Formula; Case; Functional; Remark; Result
epitaxial Al strained to the in-plane lattice of Au(111); -; RPBE; the same calculation in r2SCAN+rVV10 missed its lab check on wetting; "energy per atom to add ML 1, referenced to strain-free bulk metal (negative if wetting) -0.16 eV; energy cost per atom of growing monolayer 2 from strain-free bulk metal -0.09 eV; energy cost per atom of growing monolayer 3 from strain-free bulk metal 0.03 eV; change in surface energy on adding the first monolayer, relative to the bulk metal -0.33 J/m2; −E_ads per atom for the first monolayer, relative to free atoms (positive = bound) 3.31 eV; energy per atom to bury the first monolayer beneath the top substrate layer -0.45 eV"
5-layer stack of WS2 in AbA CaC BcB AbA BaB stacking; sites labeled bottom to top, uppercase for anions and lowercase for cations; rev-vdW-DF2 with spin-orbit coupling; not checked against measurements; "E_CBM(0.53 Γ→K) − E_vac (top side) -4.340 eV; layer-resolved CBM weight (layer 1, numbered bottom to top) 2 %; layer-resolved CBM weight (layer 2, numbered bottom to top) 10 %; layer-resolved CBM weight (layer 3, numbered bottom to top) 30 %; layer-resolved CBM weight (layer 4, numbered bottom to top) 47 %; layer-resolved CBM weight (layer 5, numbered bottom to top) 10 %"
gas-phase dissociation SnHEt3⁺ → SnEt3 + H⁺; -; ωB97M-V//ωB97X-D3(BJ); not checked against measurements; ΔE of dissociation at 0 K 8.47 eV
reaction HI* → H* + I* on Al-terminated θ-CuAl2(001) precovered with 10.9 F per nm²; surface cell area 1.46 nm²; harmonic transition-state theory on optB88-vdW//rev-vdW-DF2; "the same calculation in rev-vdW-DF2 missed its lab check on clean surfaces' barriers; the layer has a lower arrangement that the search missed; the surface itself rearranges; counts from the reactant's rearranged layer; the top may be too high, as its layer is in a higher form than the reactant's; the search may have missed a lower arrangement of the layer; may include a further rebuilding of the surface; any barrier to entering the layer is left out; only an estimate, as no saddle converged"; log10 of the reactive uptake coefficient at 300 °C, excluding site blocking by the layer -2.2